[HSE06 on r2SCAN geometries] cubic BN (F-43m) with Ge on 1.56% of the N sites (1.3×10²¹ cm⁻³), periodic array of neutral dopants, at the undoped r2SCAN lattice, site symmetry 3m, no spin-orbit coupling (remark: not checked against measurements; another form is close in energy, and other methods may prefer it): Ge character at the bottom of the conduction band = 2.1 %, CBM exchange splitting ΔEex (minority − majority) = 0.016 eV
[HSE06 on r2SCAN geometries] InAlP2 (P-4m2) with Ge on 12.5% of the In sites (1.4×10²¹ cm⁻³), ordered alloy, periodic array of neutral dopants, at the undoped r2SCAN lattice, no spin-orbit coupling (remark: not checked against measurements): Ge character at the bottom of the conduction band = 8.5 %, CBM exchange splitting ΔEex (minority − majority) = 0.057 eV